1. WNbS₄ (P6̄m2): HSE06+D3(BJ) volume 17.4 Å³ per atom